RbCaZrF7 (No. 63) / r²SCAN / density-of-states mass of conduction electrons 12 m₀ / effective density of states in the conduction band at room temperature 1e+21 cm^-3 / energy separation between the two lowest conduction bands 0.00 eV / effective mass of a hole (m*_h) 9.9 m₀ / hole DOS effective mass 14 m₀ / 300 K effective density of valence-band states N_V 1.4e+21 cm^-3
Cs2RuBr2Cl4 (I4/mmm) / r2SCAN+rVV10 / density-of-states mass of conduction electrons 13 m₀ / effective density of states in the conduction band at room temperature 1.2e+21 cm^-3 / E(next same-spin CB) − E(lowest CB) 0.00 eV / effective mass of a hole (m*_h) 5.8 m₀ / hole DOS effective mass 4.4 m₀ / 300 K effective density of valence-band states N_V 2.4e+20 cm^-3
C12H12O3SeW (No. 2) / r2SCAN+rVV10 / density-of-states mass of conduction electrons 8.4 m₀ / effective density of states in the conduction band at room temperature 6.1e+20 cm^-3 / energy separation between the two lowest conduction bands 0.01 eV / hole DOS effective mass 20 m₀ / 300 K effective density of valence-band states N_V 2.3e+21 cm^-3 / ΔE(VB1–VB2) 0.00 eV
Rb2HfBrCl5 (No. 107) / r2SCAN+rVV10 / density-of-states mass of conduction electrons 5.7 m₀ / effective density of states in the conduction band at room temperature 3.4e+20 cm^-3 / energy separation between the two lowest conduction bands 0.00 eV / effective mass of a hole (m*_h) 1.6 m₀ / hole DOS effective mass 3.7 m₀ / 300 K effective density of valence-band states N_V 1.8e+20 cm^-3